r2SCAN+rVV10 run on F-43m InAs(110) on P2/c ScNbO4(110) finished: work of separation W_sep = 0.47 J/m², shortest nearest-neighbour distance across the interface = 2.10 Å, interface dipole (ID) = 0.52 eV
r2SCAN+rVV10 run on antiperovskite K3OI (110) deposited on orthorhombic Ba2ZnSb2 (010) finished: work of separation W_sep = 0.47 J/m², shortest nearest-neighbour distance across the interface = 2.37 Å, interface dipole (ID) = -2.03 eV
r2SCAN+rVV10 run on tetragonal BAsO4 (100) deposited on X1-La2SiO5 (010) finished: work of separation W_sep = 0.85 J/m², shortest nearest-neighbour distance across the interface = 1.43 Å, interface dipole (ID) = 1.80 eV
r2SCAN+rVV10 run on F-43m GaAs(110) on P-4m2 Si3Ge(112) [diamond structure (110)] finished: ideal work of separation = 2.46 J/m², smallest atom-to-atom distance between the two slabs = 2.37 Å, interfacial dipole step Δ_dip = -0.23 eV
r2SCAN+rVV10 run on spinel MgSc2S4 (110) deposited on orthorhombic GeSe (001) finished: work of separation W_sep = 0.51 J/m², shortest nearest-neighbour distance across the interface = 2.26 Å, interface dipole (ID) = 0.29 eV
r2SCAN+rVV10 run on β′-NbRu (101) deposited on orthorhombic MgB4 (101) (remark: this method failed a lab check: work of separation) finished: work of separation W_sep = 2.86 J/m²
r2SCAN+rVV10 run on cubic ScAl3 (110) deposited on rhombohedral SmSI (0001) (remark: this method failed a lab check: work of separation) finished: work of separation W_sep = 0.34 J/m²
r2SCAN+rVV10 run on I4/mmm TiGa3(001) on R-3m NaHF2(01-12) (remark: this method failed a lab check: work of separation) finished: work of separation W_sep = 0.43 J/m²
r2SCAN+rVV10 run on α-Al (110) deposited on cubic MgAl2O4 (110) (remark: this method failed a lab check: work of separation) finished: work of separation W_sep = 1.48 J/m²
r2SCAN+rVV10 run on P63/mmc Ti2GaN(10-10) on Fm-3m NdTe(100) finished: work of separation W_sep = 0.95 J/m², shortest nearest-neighbour distance across the interface = 2.61 Å, work function difference (Ti2GaN minus NdTe) = 0.82 eV
r2SCAN+rVV10 run on hexagonal Pt2B (0001) deposited on trigonal TiTe2 (0001) finished: work of separation W_sep = 1.22 J/m², shortest nearest-neighbour distance across the interface = 2.68 Å, work function difference (Pt2B minus TiTe2) = 0.39 eV
r2SCAN+rVV10 run on trigonal CaMg2Sb2 (0001) deposited on tetragonal Th2N2Te (103) finished: work of separation W_sep = 1.08 J/m², shortest nearest-neighbour distance across the interface = 2.06 Å, interface dipole (ID) = 0.25 eV
r2SCAN+rVV10 run on CsCl-type NdHg (100) deposited on monoclinic Li3TaO4 (001) (remark: this method failed a lab check: work of separation) finished: work of separation W_sep = 1.28 J/m²
r2SCAN+rVV10 run on tetragonal ZrAl3 (001) deposited on spinel Co3O4 (100) (remark: this method failed a lab check: work of separation) finished: work of separation W_sep = 4.36 J/m²
r2SCAN+rVV10 run on hexagonal Zr (0001) deposited on cubic GaP (110) (remark: this method failed a lab check: work of separation) finished: work of separation W_sep = 2.78 J/m²
r2SCAN+rVV10 run on trigonal HfTe2 (0001) deposited on bct Pa (101) finished: work of separation W_sep = 1.37 J/m², shortest nearest-neighbour distance across the interface = 3.12 Å, work function difference (HfTe2 minus Pa) = 1.30 eV
r2SCAN+rVV10 run on cubic RbI (100) deposited on rhombohedral Bi2Te3 (0001) finished: work of separation W_sep = 0.21 J/m², shortest nearest-neighbour distance across the interface = 3.92 Å, interface dipole (ID) = -0.27 eV
r2SCAN+rVV10 run on P-31c Ti3O(0001) on I4/mmm Hf3Te2(001) finished: work of separation W_sep = 2.11 J/m², shortest nearest-neighbour distance across the interface = 2.68 Å, work function difference (Ti3O minus Hf3Te2) = 0.59 eV
r2SCAN+rVV10 run on P-3m1 TiS2(0001) on P-6c2 BaTiSi3O9(0001) finished: work of separation W_sep = 0.28 J/m², shortest nearest-neighbour distance across the interface = 1.64 Å, interface dipole (ID) = 1.65 eV
r2SCAN+rVV10 run on tetragonal AgTcO4 (001) deposited on trigonal Ge2Sb2Te5 (0001) finished: work of separation W_sep = 0.34 J/m², shortest nearest-neighbour distance across the interface = 3.08 Å, interface dipole (ID) = 1.04 eV
r2SCAN+rVV10 run on rhombohedral Sb (0001) deposited on tetragonal TeO2 (101) (remark: this method failed a lab check: work of separation) finished: work of separation W_sep = 0.24 J/m²
r2SCAN+rVV10 run on cubic GaAs (110) deposited on mullite-type Bi2Al4O9 (010) finished: work of separation W_sep = 0.43 J/m², shortest nearest-neighbour distance across the interface = 1.92 Å, interface dipole (ID) = 1.27 eV
r2SCAN+rVV10 run on CuPd (110) coating on monoclinic tungsten trioxide-structured WO3 (001) (remark: this method failed a lab check: a work of adhesion's change between two substrates) finished: work of separation W_sep = 0.74 J/m², work of adhesion (limited to the metal's work of cohesion) = 0.74 J/m², contact angle = 128 degrees
r2SCAN+rVV10 run on CsCl-type PrCd (100) deposited on hexagonal Si3N4 (10-10) (remark: this method failed a lab check: work of separation) finished: work of separation W_sep = 3.01 J/m²